Calculations on a Xe atom (no bond to the surface) of reacted XeF2 (split into Xe (with no bond to the surface) and 2 × F (on Si)) on Cl–Si(111) (one Si–Cl bond per top-layer atom) (adsorbate coverage of 0.87 per nm²) with r2SCAN ΔSCF on r2SCAN+rVV10 geometries (remark: not checked against measurements; other products may be lower) yield a Xe 3d5/2 binding energy shift relative to Xe bonded to 2 F in gas-phase XeF2 of -4.51 eV, a Xe 3d5/2 BE shift, initial-state part (reference: Xe bonded to 2 F in gas-phase XeF2) of -3.52 eV and a screening contribution to the Xe 3d5/2 binding energy shift with respect to Xe bound to 2 F atoms in gaseous XeF2 of -0.99 eV.
Calculations on a Xe atom (bonded to 2 F) of intact adsorbed XeF2 on bare monoclinic HfO2(001) (coverage 0.95 per nm²) with HSE06 ΔSCF on r2SCAN+rVV10 geometries (remark: not checked against measurements; the surface is metastable, as it has a lower form; at best metastable, as a reacted form is lower; less sure, as electrons probably drifted into a level that the hole pulls down) yield a Xe 3d5/2 binding energy shift relative to Xe bonded to 2 F in gas-phase XeF2 of -1.32 eV.